Simulation summary

| compound | case | functional | remark | Ea(from adsorbed state, 250 °C) in the Arrhenius rate law [eV] | log10[k(250 °C)/s⁻¹] for the adsorbed precursor state reacting | log10(k_rev/s⁻¹) at 250 °C | Arrhenius activation energy for desorption of the gaseous product at 250 °C [eV] | common logarithm of k_des in s⁻¹ for the volatile product at 250 °C | log10 γ (γ = reaction probability per collision) at 250 °C |
|---|---|---|---|---|---|---|---|---|---|
| methyl-terminated amorphous SiO2 with residual OH (2.8 Si-CH3 and 1.4 OH per nm²), a model of SiOCH | reaction C5HF6O2* + H2 → Hhfac + H* at a full inhibitor layer of hexafluoroacetylacetone (enol) (bound by Hhfac + OH* → C5HO2F6* + H2O; 0.7 per nm²), A = 1.45 nm², P = 10 Pa | transition-state theory on optB88-vdW//r2SCAN+rVV10 | r2SCAN+rVV10 missed its lab check on layers' densities and losses; one patch of a glass that a learned potential made; the slab may have a lower form | 1.75 | -8.1 | -0.7 | 0.69 | 11.1 | -20.5 |